Computed values

According to optB88-vdW, HfTeSe in P3̄m1, trigonal (+2.25% shear strain between [1-100] and [11-20]) has a density of states within about 0.4 eV of the Fermi level of 0.172 states/eV per atom, an energy relative to the unstrained cell of 1.715 meV/atom and a shear stress of 0.866 GPa.
At the rev-vdW-DF2 level, SnGe3Se3Te in Pm (+3.6% shear strain between [100] and [010]) shows a calculated band gap of 0.3 eV.
According to rev-vdW-DF2, Al₂GaB₃N₆ in P3m1, trigonal has a volume of 8 Å³/atom.
At the PW91 level, PbMgSSe in R3m (at 6 GPa) shows a volume of 25 Å³/atom.